Simulation summary

[r²SCAN] In2Li3 [R-3m]: magnetic moment = 0.00 μB/atom
[r²SCAN] Li5Pt3B [P-62m]: magnetic moment = 0.00 μB/atom
[r²SCAN] Sc3GaN [Pm-3m]: magnetic moment = 0.00 μB/atom
[r2SCAN+rVV10] AlKPo2 [I4/mcm]: magnetic moment = 0.00 μB/atom
[r²SCAN] Pa2CO2 [P-3m1]: magnetic moment = 0.00 μB/atom
[r²SCAN] GaNaCs4O4 [I222]: magnetic moment = 0.00 μB/atom
[r²SCAN] MoO3·H2O [P21]: magnetic moment = 0.00 μB/atom
[r²SCAN] CaNa2GeO4 [P213]: magnetic moment = 0.00 μB/atom
[r²SCAN] CoCu4Li3O8 [C2/m]: magnetic moment = 0.10 μB/atom
[GGA-PBE] MgAuSn [Pnma]: magnetic moment = 0.00 μB/atom
[r²SCAN] FeCo2Si [Fm-3m]: magnetic moment = 1.50 μB/atom [expt.: saturation moment per atom = 1.49 μB (bulk)]
[r²SCAN] ZnCu2Hf [Fm-3m]: magnetic moment = 0.00 μB/atom